DFT results

Task: estimate the DFT (r2SCAN) result for PdPt₂Co (space group #166).
Answer: total magnetic moment per atom 0.8 μ_B/atom